Compound  Symmetry  System  Method  Remark  Maximum zone-center phonon frequency (no LO-TO splitting) [cm⁻¹]
La2CrMoO8  C2  +1% uniaxial strain along [001]  DFT (PBEsol)  without LO-TO splitting  821
BeCdO2  Pmn2_1  -  r2SCAN meta-GGA  without LO-TO splitting  848